Simulation summary

Crystal & System & Functional & Remark & Result \\
\hline
InGaZnO₄:W (R3m) at a doping concentration of 4.9×10²⁰ cm⁻³ (4% of Zn replaced) & crystal with Ga and Zn in separate layers, periodic array of neutral dopants, at the undoped r2SCAN lattice, site symmetry 3m & DFT (r2SCAN) & not checked against measurements & mean nearest-neighbour distance of tungsten 2.002 Å; min. NN distance of W 1.934 Å; max. W NN distance 2.190 Å; W displacement from the substitutional site 0.13 Å; magnetic moment per dopant atom 2.02 Bohr magnetons; average first-shell distance around the replaced atom in the undoped lattice 1.987 Å \\
hydroxylated monoclinic HfO₂(1̄11) surface (2.3 terminal OH/nm², 2.3 bridging OH/nm²) & surface O atom (bonded to Hf, and to Zn of the adsorbate; 0.1 Å above the adsorbate-free surface's top heavy atom) beside the adsorbed product of the step O-H* + O-ZnEt* → (O)2Zn* + C2H6 (earlier: ZnEt2 binds at O-H and loses Et as C2H6), coverage 0.76 per nm² & r2SCAN on r2SCAN+rVV10 geometries & the product may have lower forms & ground-state Bader charge of O -1.16 e; net Bader charge of the core-ionized oxygen atom, core-hole charge included -0.70 e \\